Simulation summary

Compound & Space group & Case & Theory & Bayesian error estimate for the COOH adsorption energy (BEEF-vdW) [eV] & BEEF-vdW ensemble uncertainty in the adsorption energy difference between COOH and HCOO [eV] & Bayesian error estimate for the HCOO adsorption energy (BEEF-vdW) [eV] \\
\hline
Li-Cd-In compound Li$_2$CdIn & F$\bar{4}$3m & (111) slab & the study of adsorption in BEEF-vdW (on RPBE's structures) & 0.29 & 0.17 & 0.36 \\
L10 NiCu & - & (101) slab & the study of adsorption in BEEF-vdW (on RPBE's structures) & 0.22 & 0.16 & 0.26 \\